First-principles data

According to transition-state theory on r²SCAN+rVV10, the etch step (*Ge)GeH2F + HCl(g) → *GeH + GeH2ClF(g) (HCl breaking the last Ge-Ge back bond) on Ge(111), with one H on each top Ge atom (1.25 nm² cell) (remark: this method missed its lab check on barriers) has a log10 of the rate of crossing the barrier in s⁻¹ (from the gas at 1 Torr, per free site, 25 °C) of -14.7, a log10 of the rate of crossing the barrier in s⁻¹ (from the gas at 1 Torr, per free site, 250 °C) of -7.2, a log10 of the rate of crossing the barrier in s⁻¹ (from the gas at 1 Torr, per free site, 600 °C) of -3.1, a log10 of the rate constant of crossing the barrier in s⁻¹ (from the adsorbed state, 25 °C) of -10.1, a log10 of the rate constant of crossing the barrier in s⁻¹ (from the adsorbed state, 250 °C) of -0.7 and a log10 of the rate constant of crossing the barrier in s⁻¹ (from the adsorbed state, 600 °C) of 4.3.

According to transition-state theory on rev-vdW-DF2//r²SCAN+rVV10, the etch step (*Si)2SiBr2 + H2O(g) → (*Si)SiBr2(OH) + *SiH (H2O breaking the Si-Si back bond; once the site has reacted with 1 Br2) on Si(100)(2×1) with two Br atoms per dimer (one on each Si) (1.18 nm² cell) (remark: r2SCAN+rVV10 missed its lab check on barriers; includes the strain of a crowded layer; one ligand starts as a bridge to another atom; other bonds change too) has a log10 of the rate of crossing the barrier in s⁻¹ (from the gas at 1 Torr, per free site, 25 °C) of -4.8, a log10 of the rate of crossing the barrier in s⁻¹ (from the gas at 1 Torr, per free site, 250 °C) of -2.3, a log10 of the rate of crossing the barrier in s⁻¹ (from the gas at 1 Torr, per free site, 600 °C) of -0.9, a log10 of the rate constant of crossing the barrier in s⁻¹ (from the adsorbed state, 25 °C) of 1.8 and a log10 of the rate constant of crossing the barrier in s⁻¹ (from the adsorbed state, 250 °C) of 5.3.

According to transition-state theory on r²SCAN+rVV10, the etch step (*O)3Si(CH3) + CF3(g) → (*O)3Si(CH2•) + CHF3(g) (CF3• taking H) on α-cristobalite SiO2(101) surface with 4.9 single silanols/nm² (1.63 nm² cell) (remark: this method missed its lab check on barriers; a barrierless path may exist; semilocal DFT tends to lower or remove radicals' barriers) has a log10 of the rate of crossing the barrier in s⁻¹ (from the gas at 1 Torr, per free site, 25 °C) of -1.3, a log10 of the rate of crossing the barrier in s⁻¹ (from the gas at 1 Torr, per free site, 250 °C) of 0.1, a log10 of the rate of crossing the barrier in s⁻¹ (from the gas at 1 Torr, per free site, 600 °C) of 1.0, a log10 of the rate constant of crossing the barrier in s⁻¹ (from the adsorbed state, 25 °C) of 4.8, a log10 of the rate constant of crossing the barrier in s⁻¹ (from the adsorbed state, 250 °C) of 7.7 and a log10 of the rate constant of crossing the barrier in s⁻¹ (from the adsorbed state, 600 °C) of 9.3.

According to transition-state theory on ωB97M-V//r²SCAN+rVV10, the etch step HF(g) → F (on 1 Ga) + H (on 1 P) (HF splitting its H-F bond, starting over Ga and P) on bare GaP(110) (1.25 nm² cell) (remark: not checked against measurements) has a log10 of the rate of crossing the barrier in s⁻¹ (from the gas at 1 Torr, per free site, 600 °C) of 4.8, a log10 of the rate constant of crossing the barrier in s⁻¹ (from the adsorbed state, 25 °C) of 9.1, a log10 of the rate constant of crossing the barrier in s⁻¹ (from the adsorbed state, 250 °C) of 10.5 and a log10 of the rate constant of crossing the barrier in s⁻¹ (from the adsorbed state, 600 °C) of 11.3.

According to transition-state theory on HSE06-D3(BJ)//r²SCAN+rVV10, the reaction H2O(g) + H* → OH* + H2(g) (exchange with a surface group; the molecule's H atom bonds to the surface group's H atom, and the rest of the molecule stays on the surface) at a surface In atom on hydrogen-covered InN(0001) (H on three top atoms in four, 1.30 nm² cell) (remark: not checked against measurements) has a log10 of the rate of crossing the barrier in s⁻¹ (from the gas at 1 Torr, per free site, 550 °C) of 4.7, a log10 of the rate of crossing the barrier in s⁻¹ (from the gas at 1 Torr, per free site, 700 °C) of 4.5, a log10 of the rate constant of crossing the barrier in s⁻¹ (from the adsorbed state, 400 °C) of 7.6, a log10 of the rate constant of crossing the barrier in s⁻¹ (from the adsorbed state, 550 °C) of 8.5 and a log10 of the rate constant of crossing the barrier in s⁻¹ (from the adsorbed state, 700 °C) of 9.2.

According to transition-state theory on HSE06-D3(BJ)//r²SCAN+rVV10, the ligand transfer F* + SiCl(CH3)3 → Cl* + SiF(CH3)3, which hands Cl to a top Al atom (originally bonded to 2 O and 2 F) on a-Al2O3 with 7.2 F/nm² (1.11 nm² cell) (remark: r2SCAN+rVV10 missed its lab check on barriers; one patch of a glass that a learned potential made; the barrier may be largely the molecule's release from another site; the surface is metastable, as it has a lower form) has a log10 of the rate of crossing the barrier in s⁻¹ (from the gas at 1 Torr, per free site, 150 °C) of -2.2, a log10 of the rate of crossing the barrier in s⁻¹ (from the gas at 1 Torr, per free site, 250 °C) of -1.8, a log10 of the rate of crossing the barrier in s⁻¹ (from the gas at 1 Torr, per free site, 350 °C) of -1.5, a log10 of the rate constant of crossing the barrier in s⁻¹ (from the adsorbed state, 150 °C) of -0.6, a log10 of the rate constant of crossing the barrier in s⁻¹ (from the adsorbed state, 250 °C) of 1.7 and a log10 of the rate constant of crossing the barrier in s⁻¹ (from the adsorbed state, 350 °C) of 3.3.

At the transition-state theory on r²SCAN+rVV10 level, the ligand transfer F* + HI → I* + HF, which hands I to the added Zr atom (originally bonded to 6 F) on β-phase ZrF4(100) with a single added ZrF4 unit (1.54 nm² cell) (remark: this method missed its lab check on barriers; the products lie above the transition state) shows a log10 of the rate of crossing the barrier in s⁻¹ (from the gas at 1 Torr, per free site, 150 °C) of 1.9, a log10 of the rate of crossing the barrier in s⁻¹ (from the gas at 1 Torr, per free site, 250 °C) of 1.9, a log10 of the rate of crossing the barrier in s⁻¹ (from the gas at 1 Torr, per free site, 350 °C) of 2.0, a log10 of the rate constant of crossing the barrier in s⁻¹ (from the adsorbed state, 150 °C) of 8.5, a log10 of the rate constant of crossing the barrier in s⁻¹ (from the adsorbed state, 250 °C) of 9.2 and a log10 of the rate constant of crossing the barrier in s⁻¹ (from the adsorbed state, 350 °C) of 9.6.

According to transition-state theory on rev-vdW-DF2//r²SCAN+rVV10, the etch step (*N)SiF3 + CH3F(g) → *N(CH3) + SiF4(g) (CH3F breaking the last Si-N back bond; once the site has reacted with 2 HF) on amorphous Si3N4 with 4.3 × 10¹⁴ F/cm² and 4.3 × 10¹⁴ NH/cm² (at the Si that starts bonded to F at 1.57, F at 1.58, F at 1.58 and N at 1.67 Å, whose 1.67 Å bond breaks, 1.16 nm² cell) (remark: r2SCAN+rVV10 missed its lab check on barriers; its edge-sharing tetrahedra may be unusually reactive; one patch of a glass that a learned potential made; one site of one small amorphous model; the surface is metastable, as it has a lower form) has a log10 of the rate of crossing the barrier in s⁻¹ (from the gas at 1 Torr, per free site, 25 °C) of -35.4, a log10 of the rate of crossing the barrier in s⁻¹ (from the gas at 1 Torr, per free site, 250 °C) of -19.7, a log10 of the rate of crossing the barrier in s⁻¹ (from the gas at 1 Torr, per free site, 600 °C) of -11.1, a log10 of the rate constant of crossing the barrier in s⁻¹ (from the adsorbed state, 25 °C) of -31.9, a log10 of the rate constant of crossing the barrier in s⁻¹ (from the adsorbed state, 250 °C) of -13.7 and a log10 of the rate constant of crossing the barrier in s⁻¹ (from the adsorbed state, 600 °C) of -3.9.